DFT results

Compound; Space group; Case; Functional; Remark; Result
B₂H₆ adsorbed on clean cubic TaN(100) (distorted); -; coverage 0.65 per nm², intact; r2SCAN+rVV10; "this method missed its lab check; the thin slab distorts; the surface is metastable, as it has a lower form; at best metastable, as a reacted form is lower in r2SCAN+rVV10"; adsorption energy (negative if bound) -0.67 eV
IrF* dissociation to Ir* and F* on Ir(111) at a preadsorbed C coverage of 3.9 nm⁻²; -; 1.03 nm² cell; r2SCAN+rVV10//rev-vdW-DF2; "the same calculation in rev-vdW-DF2 missed its lab check on clean surfaces' barriers; the saddle has no imaginary mode on a rigid slab; the layer rearranges into a higher form than its reference, and a lower one may exist; the search may have missed a lower arrangement of the layer"; "energy barrier for the surface reaction from the adsorbed initial state 1.76 eV; E_a of the reverse step, with the products adsorbed apart as the reference 0.38 eV; transition-state energy relative to that on the clean surface, both referenced to the gas phase 0.33 eV"
the gas-phase dissociative electron attachment e⁻ + PMe2Ph → PMe2⁻ + Ph; -; -; ωB97M-V//ωB97X-D3(BJ); not checked against measurements; thermochemical threshold E_th(0 K) 3.01 eV
amorphous SiO₂ with 4.1 OH per 100 Å² of surface; -; "RuO4 adsorbed on a full inhibitor layer of methanesulfonic acid (bound by MeSO3H + OH* → CH3SO3* + H2O; 3.4 per nm²), 1.45 nm² cell"; r2SCAN+rVV10; "not checked against measurements; one patch of a glass that a learned potential made; the slab has a lower form"; molecular adsorption energy (negative if bound) -0.56 eV
Zr(NMe2)4 adsorbed on bare Si(100), with buckled dimers (p(2×2)); -; coverage 0.85 per nm², intact; r2SCAN+rVV10; -; "net atoms-in-molecules (Bader) charge on the adsorbate -0.37 e; vacuum-level change caused by the adsorbate -1.45 eV"
vacant Ga site with added H near the interface between amorphous Al₂O₃ and the amorphous InGaZnO₄ beneath it; -; 2.2 Å into the amorphous InGaZnO4 from interface 1; TASK; "one site in one model; one charge is only metastable; the glass itself may hold the carrier; the passivant doesn't stay bonded at the defect; includes a wider rearrangement of the stack; its depth differs with its charge; the same calculation in HSE06 missed its lab check"; "trap energy E_T − E_V for the +3/+2 transition, with respect to the a-InGaZnO₄ valence band -0.86 eV; trap energy E_T − E_V for the +1/0 transition, with respect to the a-InGaZnO₄ valence band -0.07 eV"
the gas-phase dissociative ionization e⁻ + NbFCl3 → NbFCl2 + Cl⁺ + 2 e⁻; -; -; PBE0-D3(BJ)//ωB97X-D3(BJ); not checked against measurements; thermochemical threshold E_th(0 K) 17.02 eV
free-standing (100) slab of polar orthorhombic (Pca21) HfO₂ with 6 cation layers; -; polar axis c, with 1 × (O replaced by 2 F) on each face per 25 Å² cell; r2SCAN+rVV10; not checked against measurements; "surface energy γ (mean of both faces, relative to the crystal and free HF and H2O at 0 K) 0.21 J/m2; energy above the monoclinic bulk (space group P21/c), with HF and H₂O referenced to the free molecules at 0 K 98.8 meV per cation; relative energy of the parent bulk polymorph, referenced to bulk monoclinic P21/c 44.8 meV per cation; reaction energy ΔE_r of the pristine film with HF, releasing H₂O, per O replaced by 2 F (negative if favourable) -2.808 eV; size of the vacuum-level shift from one face to the other 0.00 eV; ΔIP vs. bare film (bulk VBM reference, mean of both surfaces) 0.26 eV"
ZrSiO4; I41/amd; Y on Zr's site; r2SCAN meta-GGA; -; "shortest Y–O bond length, q = 0 2.16 angstrom; displacement of Y from the lattice site in charge state 0 0.09 angstrom"
Pt(111) (clean surface); -; "reaction [C5H6O2]H* + MoO2Cl2 → [C5H6O2]MoOCl2(OH)* at a full inhibitor layer of acetylacetone (enol) (bound by Hacac → C5H7O2* + ½ H2; 2.4 per nm²), 1.67 nm² cell, gas at 10 Pa"; transition-state theory on r2SCAN+rVV10; "not checked against measurements; the product can fall back, so it assumes a further step that takes 1 s; with estimated vibrations"; "lg(r_net / s⁻¹) per site, competing pathways excluded, T = 250 °C -4.3; lg(r_net / s⁻¹) per site, competing pathways excluded, T = 400 °C -6.2; lg(r_net / s⁻¹) per site, competing pathways excluded, T = 550 °C -7.4"
Ru(acac)3 adsorbed on Ru(0001), with a full layer of H in fcc hollows; -; coverage 0.63 per nm², intact; r2SCAN+rVV10; -; "net atoms-in-molecules (Bader) charge on the adsorbate 0.18 e; ΔWF on adsorption -1.06 eV; absolute net spin population of the adsorbate from Hirshfeld analysis 1.21 μB"
monoclinic IGZO; P2/m; antisite Zn on the In sublattice, Ga and Zn ordered in rows, charge 0, spin 1/2, on the In site with 6 O at a mean 2.19 Å, about C2h symmetry, nucleus: Zn with 4 O at 1.97 to 2.00 Å, 2.0 Å from the atom with the most spin, mean of 4 alike; HSE06 hybrid DFT; the isotropic part lacks core polarization; "⁶⁷Zn A-tensor principal value closest to zero -7.02 MHz; ⁶⁷Zn principal hyperfine coupling constant (intermediate in magnitude) -10.5 MHz; ⁶⁷Zn HFC tensor eigenvalue of greatest magnitude -11.3 MHz"
V_O with added N near the a-SiO₂/a-InGaZnO₄ interface; -; 1.2 Å into the amorphous InGaZnO4 from interface 2; TASK; "one site in one model; shallow levels aren't counted; includes a wider rearrangement of the stack; a charge that is stable in HSE06 wasn't tried in r2SCAN"; "q(E_F = E_VBM), a-InGaZnO₄ 2 e; stable charge state with the Fermi level at the conduction band minimum of a-InGaZnO₄ -1 e"
amorphous indium gallium zinc oxide with an atomic ratio of In:Ga:Zn = 1:3:6; -; "O atom (bonded to 4 Zn; 3.80 Å from the defect) at interstitial H (charge -1; as H on metal; nearest metals Zn at 1.7 Å, Zn at 1.7 Å, Ga at 2.6 Å, Zn at 2.7 Å and Ga at 3.0 Å)"; r2SCAN meta-GGA; "such values missed their lab check; a learned potential made the glass; usually not the lowest form at this charge"; "oxygen-17 quadrupolar coupling C_Q 3.13 MHz; quadrupolar asymmetry 0.75"
isolated neutral Se–Pd diatomic system; -; lowest electronic state found, relative to the separate atoms; scalar-relativistic PBE0; not checked against measurements; "interaction energy ΔE_int at 0.8 Å 453.5 eV; interaction energy ΔE_int at 0.9 Å 283.3 eV; interaction energy ΔE_int at 1 Å 174.6 eV; interaction energy ΔE_int at 1.1 Å 106.9 eV; interaction energy ΔE_int at 1.2 Å 65.49 eV; interaction energy ΔE_int at 1.3 Å 39.84 eV"
an interstitial O2 molecule in amorphous Ga-Zn oxide (Ga:Zn = 2:1); -; at a site beside a void where it rests at charge 0 as a triplet O2 molecule, with O bonded to Zn at 2.44 Å, and O bonded to no metal; HSE06 hybrid DFT; "a learned potential made the glass; not checked against measurements, and a related check on crystals missed; one site in one model"; "E_c − ε(0/2-) 0.81 eV; E_c − ε(0/-) 0.92 eV; E_c − ε(-/2-) 0.70 eV"
h-BN-like Al₀.₆₇Sc₀.₃₃N with 12.5% Ge and 4.17% compensating vacancies on the cation sublattice, constrained to be planar; -; stress-free, one quasi-random Al24Sc16Ge6N48 cell; r2SCAN+rVV10; -; "mean Bader charge on Al atoms 2.51 e; mean Bader charge on Sc atoms 1.89 e; mean Bader charge on Ge atoms 2.07 e; mean Bader charge on N atoms -2.14 e"
rutile TiO2 with 1 Ge for Ti in 8 formula units; -; (001) film at -2% biaxial strain, space group C2/m, the ideal rutile cell's axes a ≤ b, single domain at 0 K and fixed strain; DFT-LDA; "the same calculation in r2SCAN+rVV10 missed its lab check; undoped rutile TiO2 comes out much too soft"; "large-signal ε_r (E ⊥ film plane, ±1 MV/cm) 123; P(1 MV/cm) − P(0) along the film normal 10.81 μC/cm²; ESD (1 MV/cm, field normal to film) 5.31 J/cm³"
reaction Cu(hfac)(vtms)* → Cu(vtms)* + hfac* on Al-terminated θ-CuAl2(001) precovered with 5.5 CH3 per nm²; -; 1.83 nm² cell, hfac: hexafluoroacetylacetonate, vtms: vinyltrimethylsilane, SiC5H12; harmonic transition-state theory on r2SCAN+rVV10//rev-vdW-DF2; "the same calculation in rev-vdW-DF2 missed its lab check on clean surfaces' barriers; the surface itself rearranges; the layer rearranges into a higher form than its reference, and a lower one may exist; it may split as it lands; may be too fast, as any rise to the separated fragments isn't counted"; "log10 of the forward rate constant in s⁻¹ at 200 °C 11.2; log10 of the forward rate constant in s⁻¹ at 300 °C 11.5; log10 of the forward rate constant in s⁻¹ at 400 °C 11.8"
gas-phase reaction ZnClBr → ZnBr + Cl; -; -; a collision-limit estimate on ωB97M(2)//PBE0-D3(BJ); not checked against measurements; "upper-bound log10 k(p→∞) at 200 °C, with k in s⁻¹ -30.2; upper-bound log10 k(p→∞) at 300 °C, with k in s⁻¹ -22.0; upper-bound log10 k(p→∞) at 400 °C, with k in s⁻¹ -16.3"
Ti(CH3NCH2)(N(CH3)2)2Cp adsorbed on Al-terminated Al3Ti(110); -; -; rev-vdW-DF2; -; "shortest C-Al distance (adsorbate C, surface Al) 2.08 angstrom; shortest N-Al distance (adsorbate N, surface Al) 2.05 angstrom; longest Ti-C bond length in the adsorbate 2.45 angstrom; Ti–H bond length in the adsorbate 2.06 angstrom; longest Ti-N bond length in the adsorbate 2.27 angstrom; longest C-N bond length in the adsorbate 1.48 angstrom"
cyclo[CH₂CH₂CH₂CH₂CH₂](a) → cyclo[CH₂CH₂CH₂CH₂CH](a) + H(a) step on a CoSi₂(111) slab with Si termination; -; -; harmonic transition-state theory on RPBE//rev-vdW-DF2; the reactant is unbound in this method, so this means little; "log10 of the forward rate constant in s⁻¹ at 200 °C -1.2; log10 of the forward rate constant in s⁻¹ at 300 °C 1.0; log10 of the forward rate constant in s⁻¹ at 400 °C 2.6"
zinc-blende AlAs; F-43m; O on As's site next to interstitial H, charge 0, Cs symmetry, local vibrational mode: the 2nd highest of 10 found about its light atoms, a bend or wag of H across its bonds to Al and Al; r2SCAN meta-GGA; further local modes may be missing; "proportion of the vibrational mode's kinetic energy localised on the hydrogen of the defect 0.93; proportion of the vibrational mode's kinetic energy localised on the oxygen of the defect 0.05; angular deviation from ⟨100⟩ of the motion of the hydrogen atom in the defect 20 °"
wurtzite zinc oxide; P6₃mc; vacant Zn site complexed with F at the O position, charge +1, spin 1, about Cs symmetry, nucleus: O with 3 Zn at 2.00 to 2.02 Å, with the most spin, mean of 2 alike; r2SCAN on HSE06 geometries; -; "electric quadrupole interaction constant eQV_zz/h of O-17 -6.72 MHz; N↑ − N↓ in the atom's Voronoi cell 0.564 electrons"
tetragonal Ru₂Al₃; I4/mmm; off-center O on the Ru site; r2SCAN + defect scattering theory; not checked against measurements; "direction-averaged residual resistivity per atomic percent in the dilute limit 42.3 μΩ cm per at.%; a-axis residual resistivity per atomic percent in the dilute limit 33.0 μΩ cm per at.%; c-axis residual resistivity per atomic percent in the dilute limit 61.0 μΩ cm per at.%"
near-interface V_N, Si₃N₄ on the polar faces of GaN; -; 1.2 Å into the amorphous Si3N4 from interface 1, the Ga face, (0001), of GaN against Si3N4, total charge +2, reaction: H in the N vacancy → the vacancy + H on a nearby anion; r2SCAN meta-GGA; "one path at one site in one model; a higher saddle may be missing; more than one step, with one saddle converged; not checked against measurements"; E_TS − E_IS 2.50 eV
nitrogen substituting for oxygen in amorphous indium gallium zinc oxide (In:Ga:Zn = 5:1:6); -; at an O site originally bonded to Zn at 1.94 Å, Zn at 1.97 Å, Zn at 2.03 Å, In at 2.10 Å; HISS; "a learned potential made the glass; not checked against measurements, and a related check on crystals missed; one site in one model"; "O vacancy filling energy relative to ½N₂ (q = 0 empty, q = -1 filled, E_F at the CBM, negative if exothermic) 0.53 eV; O vacancy filling energy relative to ½N₂ (q = +2 empty, q = -1 filled, E_F at the CBM, negative if exothermic) 0.45 eV"
α-Al₂O₃ (0001) (hydroxylated, bridging OH: 15.3 nm⁻²); -; "Br atom (bonded to Zr; accepting 2 H bonds from O; one of 4 alike) of intact adsorbed ZrBr4, coverage 0.73 per nm²"; r2SCAN on r2SCAN+rVV10 geometries; -; "Bader charge on Br in the ground state -0.62 e; Q_Bader of Br (final state, incl. core-hole charge) 0.06 e; increase in the adsorbate's Bader electron population with the core hole (an overestimate of the charge transfer) 0.17; spread of initial-state Br 3d5/2 binding-energy shifts over like sites (maximum minus minimum) 0.11 eV"
pristine TiN(100); -; "reaction [CH3O]* + Ru(EtCp)(dmpd) → dmpd* + [CH3O]Ru(EtCp) (Ru(EtCp)(dmpd) = (2,4-dimethylpentadienyl)(ethylcyclopentadienyl)ruthenium) at a full inhibitor layer of trimethoxy(propyl)silane (bound by Si(nPr)(OMe)3 → SiC5H13O2* + CH3O*; 1.7 per nm²), less one molecule per cell,, 1.78 nm² cell, gas at 10 Pa"; transition-state theory on rev-vdW-DF2//r2SCAN+rVV10; "not checked against measurements; from a constrained structure, not a true saddle; its electronic state is in doubt; with estimated vibrations"; "Arrhenius activation energy E_a with the adsorbed state as initial state, T = 250 °C 2.29 eV; lg(k/s⁻¹) for the reaction starting from the adsorbed state, 250 °C -8.6; log10 of the probability of reaction per gas-surface collision at 250 °C -21.0"
an adlayer of iPr-amd on Al/Ni-terminated NiAl(110); -; 1.64 nm² cell, iPr-amd: N,N'-diisopropylacetamidinate; rev-vdW-DF2; -; "φ (coverage 0.6 nm⁻²) 3.99 eV; average QTAIM (Bader) charge per adsorbate at 0.6 nm⁻² -0.93 e; φ (coverage 1.2 nm⁻²) 3.48 eV; average QTAIM (Bader) charge per adsorbate at 1.2 nm⁻² -0.97 e; φ (coverage 1.8 nm⁻²) 3.11 eV; average QTAIM (Bader) charge per adsorbate at 1.8 nm⁻² -0.98 e"
gaseous B(vinyl)2; -; name: divinylboron; ωB97M-V//ωB97X-D3(BJ); -; "C 2p character of the vertically ionized orbital 61 %; B 2p character of the vertically ionized orbital 35 %; √⟨r²⟩ of the orbital emptied upon vertical ionization 2.3 angstrom"
antipolar Pbca phase of ZrO₂ with In substituted on 12.5% of the cation sites and 3.12% of the O sites vacant for charge compensation; -; stress-free, one quasi-random Zr28In4O62 cell; r2SCAN+rVV10; not checked against measurements; total energy relative to the ferroelectric orthorhombic phase (Pca21) -7.8 meV per formula unit